DFT results

Compound & Symmetry & Case & Theory & Volume [Å³ per atom] \\
\hline
AlVZn$_2$ & #123 & -1% equibiaxial strain in (100) & PET-MAD-S 1.6 (machine-learned potential) & 14 \\